Q: What does r²SCAN give for an As-for-Zn substitution (AsZn) in ordered Mg0.125Zn0.875Se [F-43m, No. 216] (ordered compound, not a random alloy, Wyckoff site 4b, 4 × Se at d_avg = 2.47 Å)?
A: The QTAIM charge of the As atom with the defect in the +2 charge state is 0.65 e, the QTAIM charge of the As atom with the defect in the +1 charge state is 0.65 e, the QTAIM charge of the As atom with the defect in the 0 charge state is 0.43 e and the QTAIM charge of the As atom with the defect in the -1 charge state is 0.19 e.

Task: estimate the r²SCAN result for As on Sn's site in Zn2SnO4 [P4122].
Answer: QTAIM charge of the As atom with the defect in the +1 charge state 2.79 e